{"compound": "ordered Ge₀.₅Sn₀.₅Se₂", "system": "freestanding sheet, biaxially strained in plane by +2.4%", "method": "PET-OMAD-S (machine-learned potential)", "lowest zone-centre optic mode frequency (negative when imaginary) [cm^-1]": 62.61}
{"compound": "ordered Cd₀.₅Hg₀.₅Te", "space_group": "P3m1, #156", "method": "Stillinger-Weber (force field)", "lowest zone-centre optic mode frequency (negative when imaginary) [cm^-1]": 45.37}
{"compound": "lonsdaleite Ge", "system": "under uniaxial strain of +2.4% in the [11-20] direction, other dimensions fixed", "method": "AM05", "lowest zone-centre optic mode frequency (negative when imaginary) [cm^-1]": 51.91}
{"compound": "MoSiC2", "space_group": "P3m1", "system": "-1.5% uniaxial strain along [0001]", "method": "GGA-PBEsol", "lowest zone-centre optic mode frequency (negative when imaginary) [cm^-1]": 153.3}
{"compound": "MoHfN₂", "space_group": "P-6m2, #187", "method": "PET-OMat-S (machine-learned potential)", "lowest zone-centre optic mode frequency (negative when imaginary) [cm^-1]": 123.4}
{"compound": "2H-WS2", "space_group": "P63/mmc", "method": "rev-vdW-DF2", "lowest zone-centre optic mode frequency (negative when imaginary) [cm^-1]": 27.35}
{"compound": "antifluorite Rb₂S", "system": "biaxial ε∥ = -1%, (001) plane", "method": "GGA-PBEsol", "lowest zone-centre optic mode frequency (negative when imaginary) [cm^-1]": 84.40}
{"compound": "Si2GeSn", "space_group": "P3m1", "method": "GFN1-xTB (tight binding)", "lowest zone-centre optic mode frequency (negative when imaginary) [cm^-1]": 42.11}
{"compound": "ordered Zr₀.₅Ti₀.₅N", "space_group": "P4/mmm, #123", "system": "+1% [001] uniaxial strain", "method": "GGA-PBE", "lowest zone-centre optic mode frequency (negative when imaginary) [cm^-1]": 217.2}
{"compound": "SnSi₂Ge₃", "space_group": "I-4m2, #119", "method": "GFN1-xTB (tight binding)", "lowest zone-centre optic mode frequency (negative when imaginary) [cm^-1]": 47.03}
{"compound": "Mo₂WSi₆", "space_group": "C222, #21", "system": "-2% [100] uniaxial strain", "method": "PET-MAD-S 1.6 (machine-learned potential)", "lowest zone-centre optic mode frequency (negative when imaginary) [cm^-1]": 176.8}
{"compound": "Ga6AsSb5", "space_group": "P3m1", "method": "SevenNet-0 (machine-learned potential)", "lowest zone-centre optic mode frequency (negative when imaginary) [cm^-1]": 25.25}
{"compound": "YInB2N4", "space_group": "Cm", "method": "PET-OMat-S (machine-learned potential)", "lowest zone-centre optic mode frequency (negative when imaginary) [cm^-1]": 84.09}
{"compound": "Nb₂CdSr₃O₉", "space_group": "P-3m1, #164", "method": "MACE-MPA-0+D3(BJ) (machine-learned potential)", "lowest zone-centre optic mode frequency (negative when imaginary) [cm^-1]": -169.4}
{"compound": "B20 CoSi", "space_group": "P213", "system": "-0.5% biaxial strain in the (001) plane", "method": "GFN1-xTB (tight binding)", "lowest zone-centre optic mode frequency (negative when imaginary) [cm^-1]": 166.7}
{"compound": "TeSe3", "space_group": "P4/mmm", "system": "+1.6% uniaxial strain along [001]", "method": "r²SCAN", "lowest zone-centre optic mode frequency (negative when imaginary) [cm^-1]": 62.22}